Calculated properties

[DFT-PBEsol] Al3AsP2 (I-4m2): εs = 11